Calculated properties

formula & symmetry & method & formation energy [eV per atom] \\
\hline
SrMgAgSn2 & I-4m2 & r2SCAN & -0.47 \\
Ra₂LuAmO₆ & Fm3̄m, no. 225 & r2SCAN & -3.15 \\